According to N12, In8As2PSb5 [Cm] has an energy of mixing ΔE_mix (reference states: In8P3Sb5 and In8As3Sb5, both in space group Cm) of 0.459 meV/atom.
According to N12, In8AsP2Sb5 [Cm] has an energy of mixing ΔE_mix (reference states: In8P3Sb5 and In8As3Sb5, both in space group Cm) of 0.239 meV/atom.